First-principles data

polar orthorhombic (Pca21) Hf0.5Zr0.5O2 with Al on 3.12% of the cation sites and P on 3.12% of the cation sites, stress-free, one quasi-random Hf15Zr15AlPO64 cell, uniform polarization reversal through the tetragonal structure
functional: r2SCAN+rVV10
remark: not checked against measurements; the tetragonal structure is distorted
energy barrier for polarization reversal: 49.8 meV per formula unit
E_reversed − E_initial (dopants fixed in place): 15.9 meV per formula unit
spontaneous polarisation along c, taken as half the switched charge: 44.7 μC/cm²

BN in F-43m, S on N's site next to interstitial H, charge +1, spin 1/2, about Cs symmetry, nucleus: S with 4 B at 1.72 to 1.80 Å, part of the defect, 1.72 Å from the atom with the most spin
functional: HSE06 hybrid DFT
remark: this charge is never the stable one; the isotropic part lacks core polarization
isotropic ³³S hyperfine constant: -14.9 MHz
uniaxial hyperfine constant (A∥ − a)/2 of sulfur-33: -1.24 MHz

clean NiAl(110) surface, ordered monolayer of the sulfonic acid C4H10O3S (R-SO3H → RSO3* + ½ H2, R = butyl), areal density 4.33 nm⁻², 1-molecule supercell
functional: BEEF-vdW on rev-vdW-DF2 geometries
remark: this kind of calculation missed its lab check; such changes were mostly too negative
work function shift relative to the uncoated surface: -1.31 eV

the reaction Rh(EtCp)(cod)* → Rh(cyclo[CCH2CH2CHCHCH2CH2CH])(EtCp)* + H* on Rh(100), cod: 1,5-cyclooctadiene
functional: harmonic transition-state theory on r2SCAN+rVV10//rev-vdW-DF2
remark: the same calculation in rev-vdW-DF2 missed its lab check on barriers; an adsorbed state has a lower form, perhaps behind a barrier; the path may rise further; only an estimate, as no saddle converged; further bonds break past the saddle
decadic logarithm of the forward rate coefficient in s⁻¹ at 200 °C: 11.3
decadic logarithm of the forward rate coefficient in s⁻¹ at 300 °C: 11.5
decadic logarithm of the forward rate coefficient in s⁻¹ at 400 °C: 11.6

gallium mononitride, Sn at the Ga position adjacent to Be at the Ga position (Sn_Ga–Be_Ga), charge 0, atom: Sn with 4 N at 2.03 to 2.08 Å, part of the defect
functional: r2SCAN ΔSCF
remark: such values missed their lab check, which had only other elements
Sn 3d XPS chemical shift vs. Sn on the Ga site (q = +1): -0.48 eV
Sn 3d initial-state CLS vs. Sn_Ga (q = +1): -0.49 eV
final-state screening term in ΔEB(Sn 3d) relative to Sn_Ga(q = +1): 0.01 eV

AlN(0001) with 0.75 F per top-layer Al atom, C atom (bonded to 3 H and C) of intact adsorbed EtSH, surface concentration Γ = 1.00 nm⁻²
functional: PBEsol ΔSCF on r2SCAN+rVV10 geometries
remark: its lab check passed, but had no case like this; the slab has an unscreened polarization field; the slab's own field lowers the top's lines by roughly 0.55 eV against the substrate's; a bond of the surface opens
EB(C 1s) (adsorbate-free surface E_vac = 0, calibrated to one experimental line): 291.37 eV

amorphous indium gallium oxide with an atomic In:Ga ratio of 1:2, In atom (bonded to 5 O; to 6 O without the defect; 2.58 Å from the defect) at an O vacancy (charge 0; the missing O was bonded to 2 In and 2 Ga; nearest metals In at 1.8 Å, Ga at 2.1 Å, Ga at 2.1 Å, In at 2.6 Å and Ga at 3.3 Å)
functional: HSE06 on r2SCAN geometries
remark: such values missed their lab check, which had only other elements; a learned potential made the glass
¹¹⁵In quadrupole coupling C_Q (eQV_zz/h): 345 MHz

(101) surface of α-cristobalite SiO2 with a single-silanol density of 4.9 nm⁻², etch step (*O)SiF(CH3)2 + HF(g) → *OH + SiF2(CH3)2(g) (HF breaking the last Si-O back bond), cell area 1.63 nm²
functional: r2SCAN+rVV10
remark: not checked against measurements
energy change on adsorption of the intact reactant (negative if bound): -0.72 eV
overall reaction energy (isolated reactants to isolated products): -0.07 eV
energy change on forming the adsorbed products from the separated reactants: -0.56 eV
E_des of the gaseous product: 0.49 eV